crystal & system & theory & remark & result \\
\hline
the aqueous cleavage of the Si-Cl bond of Si(SiH3)3-Cl (a cluster model of silicon after a halogen's etch) by HF2⁻ & 2 further explicit waters, etchant at 1 mol/L, associative path & r2SCAN-D4/SMD//B3LYP-D4 & this method missed its lab check; no saddle was found, so a constrained structure stands in for it & ΔG of TS2 vs. separated reactants (Si–Cl cleavage, 25 °C) -2.0 kJ/mol \\
acidic hydrolysis of Ge(OH)$_{3}$-OSiH$_{3}$ (model cluster for the oxide of SiGe) at its Ge–O bond using H$_{3}$O⁺ in aqueous medium & etchant at 1 mol/L, no additional explicit waters, associative path & ωB97M-V/C-PCM//B3LYP-D4 & this method missed its lab check; the vibrations don't confirm a saddle; with so few waters the separated reactants lie too high, so the etchant seems too reactive & ΔG of TS2 vs. separated reactants (Ge–O cleavage, 25 °C) 40.4 kJ/mol \\
hydrolysis of the Si–O bond of Si(CH$_{3}$)(OH)$_{2}$-OSiH$_{3}$ (a low-k organosilicate cluster model) in aqueous solution & +2 explicit H2O, pure H2O, associative & ωB97M-V/C-PCM//B3LYP-D4 & this method missed its lab check; in ωB97M-V/SMD it lies below a neighboring minimum, so is no barrier from that side & ΔG(separated reactants → TS2) at 25 °C (H transfer) 114.0 kJ/mol \\
Si–O bond-breaking reaction of the HF$_{2}$⁻ anion with the aluminum silicate cluster SiF$_{3}$-OAl(OH)$_{2}$(H$_{2}$O) in water & 3 extra explicit H2O, [etchant] = 1 M, associative pathway & ωB97M-V/SMD//B3LYP-D4 & this method missed its lab check; in ωB97M-V/SMD it lies below a neighboring minimum, so is no barrier from that side; includes the metal's uptake of water; the metal may hold too few waters; forms with a further bridge, which can be much lower, were left out & G(TS2, 2 H transfers) − G(separated reactants) at 25 °C -26.2 kJ/mol \\
aqueous oxidation of the Si-Si bond of SiH3-SiH3 (a cluster model of silicon) by H2O2 with HCl & nonconcerted oxidation, 3 additional explicit H₂O, 1 M preformed etchant complex & r2SCAN-D4/SMD//B3LYP-D4 & this method missed its lab check; in ωB97M-V/SMD it lies below a neighboring minimum, so is no barrier from that side & ΔG(isolated reactants → TS2) at 25 °C (Si-O forms while Si-Si and O-O break in TS2) 110.4 kJ/mol \\
aqueous reaction of HF with SiF$_{3}$–NHSiH$_{3}$ (a molecular model of silicon nitride) to cleave the Si–N linkage & 2 extra explicit H2O, [etchant] = 1 M, associative pathway & ωB97M-V/SMD//B3LYP-D4 & this method missed its lab check; in ωB97M-V/SMD it lies below a neighboring minimum, so is no barrier from that side & ΔG(separated reactants → TS2) at 25 °C (H transfer) 9.1 kJ/mol \\
oxidation of the Zn–S bond in the ZnS cluster model Zn(OH)(H$_{2}$O)$_{2}$-SH by Br$_{2}$ in aqueous solution & stepwise oxidation mechanism, 3 additional explicit waters, etchant concentration 1 mol/L & r2SCAN-D4/SMD//B3LYP-D4 & this method missed its lab check; in ωB97M-V/SMD it lies below a neighboring minimum, so is no barrier from that side; includes the metal's uptake of water; the metal may hold too few waters & Gibbs free energy of TS2 (Br–Br cleavage with 2 H transfers) relative to the separated reactants at 25 °C -57.7 kJ/mol \\
solution-phase Si-Si bond oxidation of Si(OH)$_{3}$-SiH$_{2}$OH (Si cluster model, oxidizer: H$_{2}$O$_{2}$, solvent: water) & stepwise oxidation mechanism, 3 additional explicit waters, etchant concentration 1 mol/L & LC-ωPBE-D3(BJ)/SMD//B3LYP-D4 & this method missed its lab check; in ωB97M-V/SMD it lies below a neighboring minimum, so is no barrier from that side & ΔG(separated reactants → TS2) at 25 °C (H transfer) 62.8 kJ/mol \\